First-principles data

[Boltzmann equation in r2SCAN] Ra2Sc2O5 (space group Pbam): share of the lattice thermal conductivity that is tunnelling between modes at 300 K by the Boltzmann equation in r2SCAN = 7.75 %, ratio of the best direction's lattice thermal conductivity to the worst's at 300 K by the Boltzmann equation in r2SCAN = 1.19, lattice thermal conductivity in its worst direction at 300 K by the Boltzmann equation in r2SCAN = 4.48 W/(m K), mean width of the phonons, as a share of their frequency, at 300 K by the Boltzmann equation in r2SCAN = 2.23 %, mean lattice thermal conductivity in r2SCAN at 300 K = 4.84 W/(m K)
[r2SCAN+rVV10] Ag2CdSiSe4 (space group I-42m): shear modulus = 13 GPa, Young's modulus = 36 GPa
[DFT (r2SCAN)] orthorhombic PdSi, (111) surface plane: surface energy = 1.28 J/m2
[DFT (r2SCAN)] LaMn2P2 (space group I4/mmm): magnetic moment = 0.00 μB/atom
[DFT (r2SCAN)] Sr2Pd2Cd (space group Immm): magnetic moment = 0.00 μB/atom
[phonons at Γ and the response to a field (r2SCAN)] Na2SO3 (space group P-3): static permittivity, as AMSET was given it = 6.3, polar phonon's effective energy = 43 meV
[DFT (r2SCAN)] Zr3WN6 (space group Ia-3): shear modulus = 121 GPa, Young's modulus = 309 GPa
[linear response in r2SCAN] ScNbGaC (space group P6_3mc): electron-phonon coupling λ = 0.33